NiSi2 (nickel disilicide) [Fm-3m], Nb interstitial by optB86b-vdW on r2SCAN geometries (remark: not checked against measurements) → solution energy of Nb relative to bulk Nb -0.02 eV
amorphous In-Ga-Zn oxide (In:Ga:Zn = 2:1:3), O atom (neighbours Zn at 1.94 Å (which has 3 O), Zn at 1.97 Å (3 O), Zn at 2.01 Å (4 O), Zn at 2.06 Å (4 O); 3.24 Å from the defect) at an O vacancy (charge 0; the missing O was bonded to 2 In and 2 Zn; nearest metals In at 1.3 Å, Zn at 2.1 Å, In at 2.4 Å, Zn at 3.1 Å and Zn at 3.1 Å), 1 eV broadening, energy scale calibrated to ZnO's measured peak by r2SCAN with half a core hole (remark: such values missed their lab check; a learned potential made the glass) → X-ray absorption onset E_onset at the O K edge (0.25 Mb criterion) 531.76 eV, center of mass of the O K-edge XAS spectrum between 528 and 548 eV 538.58 eV, O K-edge XAS peak position (1st of 4 peaks) 535.2 eV, absorption peak position E_peak at the O K edge (peak 2 of 4) 537.0 eV, photon energy at the 3rd of 4 O K-edge absorption maxima 539.2 eV, O K-edge XAS peak position (4th of 4 peaks) 541.6 eV
hydroxylated monoclinic HfO2(001) (bridging OH density 7.6 nm⁻²), band of the O-H stretch of hydrogen-bonded OH bonded to two Hf (4 modes per cell), computational cell 1.1 nm² in area by r2SCAN+rVV10 (remark: such values missed their lab check in r2SCAN+rVV10) → intensity-weighted band centre (harmonic) 3440 cm^-1, harmonic wavenumber with deuterium substituted for hydrogen 2504 cm^-1
diamond-cubic germanium, O–F defect pair (O(i)–F(i)), at the measured lattice, charge -1, Cs symmetry, atom: the defect's O, with 2 Ge as neighbours by r2SCAN (remark: the cell may be too small) → Ge–O–Ge valence angle 130 deg
H interstitial in amorphous In-Ga-Zn-O (In:Ga:Zn = 1:2:1), structure 3, 171 atoms per cell by r2SCAN (remark: a learned potential made the glass; the activation energy is too high, to judge by measurements) → effective long-range hopping barrier with the deepest site as energy zero, charge +1 1.29 eV
amorphous InZnO_x (In/Zn = 1/5), Zn atom (bonded to 4 O; 3.45 Å from the defect) at interstitial H (charge +1; as a hydroxyl; nearest metals Zn at 2.3 Å, Zn at 2.4 Å, Zn at 2.6 Å, Zn at 2.7 Å and Zn at 2.8 Å) by LAK on r2SCAN geometries (remark: such values missed their lab check; a learned potential made the glass; includes a lasting rearrangement of the glass) → nuclear quadrupole coupling constant C_Q of ⁶⁷Zn 13.9 MHz
CuAl2 (copper dialuminide) [I4/mcm], random substitution of aluminum by argon, defect-to-lattice-site ratio 6.2:100, corresponding to 9% of the aluminum positions by LDA on PBEsol geometries (remark: the lattice partly rebuilt itself on relaxing; a cell changed shape, which a film might not allow; not fully relaxed) → DOS at EF 0.32 states/(eV atom)
additional S atom in a-WSi2, averaged over cells, most stable site half occupied in equilibrium with ideal triplet S2 gas by r2SCAN (remark: not checked against measurements; a most stable site has a host atom moved to another place, and a lower one may have been missed; a learned potential made the glass) → decadic logarithm of the 25 °C gas pressure in bars -13.3, decadic logarithm of the 100 °C gas pressure in bars -8.6, decadic logarithm of the 400 °C gas pressure in bars -0.3
InGaZnO4 with an amorphous structure, O vacancy holding one H (charge 0; as H on metal; the missing O was bonded to 2 Ga and 1 Zn; nearest metals Ga at 1.7 Å, Ga at 1.8 Å, Zn at 2.0 Å, Zn at 3.8 Å and In at 3.8 Å) by LAK on r2SCAN geometries (remark: not checked against measurements; a learned potential made the glass; it may ionize in a larger cell; this form is never the stable one in HSE06) → standard deviation of the full EPR spectrum due to In, Ga and H hyperfine splittings 89.8 mT, standard deviation of the full EPR spectrum due to In, Ga and H hyperfine splittings excluding the largest-contributing nucleus 6.0 mT, spin PR (fraction of the ~170-atom supercell) 0.035
bare, unpassivated (-111) surface of the monoclinic polymorph of ZrO2, I atom (bonded to 2 Zr of the surface) of reacted TiI4 (split into I3Ti (on O and Zr) and I (on Zr)), at a coverage of 0.75/nm² by r2SCAN on r2SCAN+rVV10 geometries (remark: other products may be lower) → Bader atomic charge q(I) in the electronic ground state -0.60 e, final-state partial charge on I from Bader analysis, including the charge of the core hole 0.08 e, adsorbate's uptake of Bader electrons in response to core ionisation (overstates the charge transfer) 0.23
amorphous 2:1:2 indium-gallium-zinc oxide, Zn atom (bonded to 5 O; 3.69 Å from the defect) at an O vacancy (charge 0; the missing O was bonded to 1 Ga and 3 Zn; nearest metals Zn at 1.2 Å, Ga at 1.9 Å, Zn at 2.3 Å, Zn at 2.6 Å and Zn at 3.6 Å) by LAK on r2SCAN geometries (remark: such values missed their lab check; a learned potential made the glass) → nuclear quadrupole coupling constant C_Q of ⁶⁷Zn 4.1 MHz
the aqueous cleavage of the Si-O bond of Si(OSiH3)(CH3)2-OSiH3 (a cluster model of a low-k organosilicate) by acid hydrolysis with H3O⁺, 3 further explicit waters, etchant at 1 mol/L, an alternative to the lowest path found, associative path by r2SCAN-D4/SMD//B3LYP-D4 (remark: this method missed its lab check; probably too high, as the hydronium must stay beside the bond) → maximum Gibbs energy rise from the reactants or any minimum to a later transition state at 25 °C 93.9 kJ/mol
polar orthorhombic ZrO2 (space group Pca2_1) with 3.12% of the cations replaced by Y and 1.56% of the anions replaced by H, fully relaxed, single Zr31YO63H SQS by r2SCAN+rVV10 → effective coordination number (ECN) of Y 6.9, mean bond length of yttrium atoms 2.253 angstrom, effective coordination number (ECN) of Zr 6.7, mean bond length of zirconium atoms 2.146 angstrom, effective coordination number (ECN) of O 3.4, mean bond length of oxygen atoms 2.146 angstrom
a regular Si-Si bond with added 2 H near the interface of SiO2 on Si0.75Ge0.25(001) strained to Si, 1.5 Å into the Si0.75Ge0.25 from interface 1 by HISS (remark: one site in one model; not checked against measurements) → energy released on binding 2 free H atoms at constant charge +2 4.28 eV
3C-carborundum, Cl replacing C, total magnetization (μB): 0 for q = +3, 1 for q = +2 by DD-r2SCAN (remark: such values missed their lab check) → vertical transition energy for radiative electron capture, initial charge state +3 0.81 eV, vertical optical transition energy for electron ionization at q = +2 1.09 eV, vertical emission energy for radiative capture of a hole by the defect in charge state +2 1.51 eV, vertical optical ionization energy, hole to the valence band, initial charge state +3 1.79 eV
amorphous InGaO_x (In/Ga = 1/2), O atom (bonded to 3 Ga; 3.99 Å from the defect) at an O vacancy (charge +2; the missing O was bonded to 3 Ga; nearest metals Ga at 1.9 Å, Ga at 2.1 Å, Ga at 2.4 Å, Ga at 3.1 Å and In at 3.3 Å) by HSE06 on r2SCAN geometries (remark: such values missed their lab check; a learned potential made the glass) → NQCC C_Q for ¹⁷O 6.32 MHz